Calculations on La1 Mg6 Y5 [Cmmm, No. 65] with DFT-r2SCAN yield an electrons per atom (filled shells, La 5d) of 3.0, a band centre from the Fermi level (filled shells, La 5d) of -1.11 eV, an electrons per atom (filled shells, La 4f) of 0.1, a band centre from the Fermi level (filled shells, La 4f) of -0.56 eV, an electrons per atom (filled shells, Y 4d) of 2.4 and a band centre from the Fermi level (filled shells, Y 4d) of -1.04 eV.

With DFT-r2SCAN, we obtain for Ca3 Sr8 [C2/m, No. 12] a mean Bader basin volume (Sr) of 44.1 Å³ and a mean Bader basin volume (Ca) of 76.2 Å³.

Calculations on Cu4 Mg9 Y11 [Cmmm, No. 65] with DFT-r2SCAN yield a volume of 25.2 Å³/atom.

With DFT-r2SCAN, we obtain for Co2MnGe [P4/mmm] a plasma frequency of 3.52 eV, a rms Fermi velocity of 4.15 ×10⁵ m/s, a resistivity times mean free path of 18.0 ×10⁻¹⁶ Ω m², a lowest plasma frequency of 3.49 eV, a highest plasma frequency of 3.53 eV and a resistivity times mean free path along best axis of 17.9 ×10⁻¹⁶ Ω m².

With DFT-r2SCAN, we obtain for Ca2 Pt4 Sn3 Zn1 [P4̄m2, No. 115] an electrons per atom (filled shells, Sn 5p) of 3.1 and a band centre from the Fermi level (filled shells, Sn 5p) of -3.52 eV.

Calculations on Ag1 Pd4 Sc5 [P4/mmm, No. 123] with DFT-r2SCAN yield an electrons per atom (filled shells, Sc 3d) of 1.8, a band centre from the Fermi level (filled shells, Sc 3d) of -2.32 eV, an electrons per atom (filled shells, Pd 4d) of 9.3, a band centre from the Fermi level (filled shells, Pd 4d) of -3.75 eV, an electrons per atom (filled shells, Ag 4d) of 9.7 and a band centre from the Fermi level (filled shells, Ag 4d) of -5.37 eV.

Calculations on Ag2 As1 Rb1 Se4 [I222, No. 23] with r2SCAN+rVV10 yield an electrons per atom (filled shells, As 4p) of 2.9, an electrons per atom (filled shells, Se 4p) of 4.6 and a band centre from the valence band top (filled shells, Se 4p) of -3.25 eV.

Calculations on Li2 Mo1 Np1 O6 [R3, No. 146] with DFT-r2SCAN yield a net moment of 0.00 μB/atom.

With DFT-r2SCAN, we obtain for Bi1 Pt1 Se1 [P3m1, No. 156] a field gradient Vzz (Bi) of 16.8 ×10²¹ V/m², a field gradient's asymmetry (Bi) of 0.00, a quadrupole coupling size (Bi) of 172 MHz, a highest NQR line (Bi) of 28.6 MHz, a field gradient Vzz (Se) of 1.80 ×10²¹ V/m² and a field gradient's asymmetry (Se) of 0.00.

With r2SCAN+U, we obtain for TiVO4 [I41md] a gap slope with pressure of -6.3 meV/GPa, a calculated gap slope with log volume of 1.56 eV, a calculated least direct gap slope with log volume of 1.56 eV, a log moment slope with log volume of 0.61 and a hydrostatic bulk modulus of 248 GPa.

With DFT-r2SCAN, we obtain for Mn1 Zn3 Zr4 [P4/mmm, No. 123] a shear modulus of 41.1 GPa, a Young's modulus of 109 GPa, a Poisson ratio of 0.32, a density of 6.91 g/cm³, a hydrostatic bulk modulus of 101 GPa and a universal anisotropy index of 2.3.

With r2SCAN+rVV10, we obtain for Br8 In3 K3 Pb1 [R3̄m, No. 166] a calculated least direct gap with spin-orbit coupling of 2.67 eV.

With DFT-r2SCAN, we obtain for As1 Ca2 P1 Pt2 [Pmc2₁, No. 26] an absorption of a small sphere in water (400 to 700 nm) of 9.5 μm²/μm³ and an absorption of a small sphere in water (700 to 1350 nm) of 1.4 μm²/μm³.

Calculations on FrCeZnTe3 [Cmcm] with r2SCAN+rVV10 yield a nearest neighbours (Zn–Te) of 2.64 Å, a nearest neighbours (Ce–Te) of 3.15 Å and a nearest neighbours (Fr–Te) of 3.88 Å.

Calculations on C₈H₁₂N₂O₂ [P2₁/c, No. 14] with r2SCAN+rVV10 shifted to the HSE06 gap yield a refractive index at long wavelengths of 1.84, an electronic permittivity of 3.40, a refractive index at 589 nm of 1.94, a birefringence at long wavelengths of 0.381, a birefringence at 589 nm of 0.482 and a Abbe number of 9.5.

With DFT-r2SCAN, we obtain for half-Heusler ScNiBi a bulk over shear modulus of 1.63, a longitudinal sound speed of 4.57 km/s, a transverse sound speed of 2.65 km/s, a mean sound speed of 2.95 km/s, a Debye temperature of 323 K and a minimum lattice thermal conductivity of 0.75 W/(m K).

With DFT-r2SCAN, we obtain for Ge3 Ti13 [Pmm2, No. 25] a states at the Fermi level of 0.80 per eV per atom.

Calculations on Nb5Ru6Zn [Cmmm] with DFT-r2SCAN yield a nearest neighbours (Nb–Ru) of 2.62 Å and a nearest neighbours (Ru–Zn) of 2.69 Å.

With r2SCAN+rVV10, we obtain for Ca4 Pt1 [Cmce, No. 64] an energy of formation of -0.45 eV/atom.

With r2SCAN+rVV10, we obtain for Br7 Pb3 Rb1 [C2/m, No. 12] a mean Bader charge (Rb) of 0.87 e, a mean Bader charge (Pb) of 1.21 e and a mean Bader charge (Br) of -0.64 e.

With r2SCAN + spin-orbit coupling, we obtain for As2 O16 Rb4 U3 [P2₁/m, No. 11] a valence spin splitting of 0.00 meV, a valence spin splitting coefficient α of 0.00 eV Å, a conduction spin splitting of 0.00 meV and a conduction spin splitting coefficient α of 0.00 eV Å.

With r2SCAN shifted to the HSE06 gap, we obtain for B2 Na5 O13 P3 [P2₁, No. 4] an onset of direct absorption at 1 per μm of 7.91 eV, a calculated onset above band gap of 0.77 eV, an onset of direct absorption at 10 per μm of 8.87 eV, a direct absorption at 589 nm of 0.00 per μm and an efficiency of an ideal solar cell 0.5 μm thick by direct absorption of 0.0 %.

With DFT-r2SCAN, we obtain for Lu1 P1 Pt1 [P6̄m2, No. 187] a field gradient Vzz (Lu) of 1.96 ×10²¹ V/m², a field gradient's asymmetry (Lu) of 0.00, a quadrupole coupling size (Lu) of 166 MHz, a highest NQR line (Lu) of 35.5 MHz, a field gradient Vzz (P) of -4.10 ×10²¹ V/m² and a field gradient's asymmetry (P) of 0.00.

Calculations on Ir3 Ni1 Si4 Y2 [P4̄m2, No. 115] with DFT-r2SCAN yield a resistivity times mean free path along worst axis of 38.7 ×10⁻¹⁶ Ω m² and a spin polarisation of current of 13 %.